cleavage of the Si–H bond in the SiH(GeH3)2–H cluster model of SiGe by HF2⁻ in aqueous solution, 3 further explicit waters, etchant at 1 mol/L, associative path; ωB97M-V/SMD//B3LYP-D4 (remark: this method missed its lab check); activation free energy at 25 °C (largest rise from the reactants or any earlier minimum) 79.8 kJ/mol; log10 k (Eyring, per bond, k in s⁻¹, 25 °C, 1 M etchant) -1.2; dilute-limit log k at 25 °C (k = second-order Eyring rate constant per bond in M⁻¹ s⁻¹) -1.2